Computed values

Calculations on substitutional Ga on an Al site near the amorphous Al2O3/amorphous InGaZn4O7 interface (within a-InGaZn4O7, 0.0 Å beyond interface 2, first shell of 4 O) with HISS (remark: one site in one model; shallow levels aren't counted) yield a q for E_VBM ≤ EF ≤ E_CBM in a-InGaZn4O7 of 0.00 e.
Calculations on substitutional Hf on an Zn site near the amorphous HfO2/amorphous InGaZn4O7 interface (within a-InGaZn4O7, 4.1 Å beyond interface 1, first shell of 4 O) with r2SCAN (remark: one site in one model; shallow levels aren't counted) yield a q for E_VBM ≤ EF ≤ E_CBM in a-InGaZn4O7 of 2 e.